DFT results

At the HSE06+D3(BJ) level, a nanosheet of Sb2S2Te (R3m, rhombohedral) (layer count 2) shows an electron band mass of 0.16 m_0.